Formula  Symmetry  Case  Theory  Result
AlGa₃TeSe₃  No. 156  +1.5% biaxial strain in the (0001) plane, other dimensions held  r2SCAN+D3(BJ)  energy relative to the unstrained cell 4.025 meV/atom; mean in-plane stress, positive in tension 1.690 GPa
In₂WOF₅  No. 107  at 6 GPa  PBEsol  volume 15 Å³/atom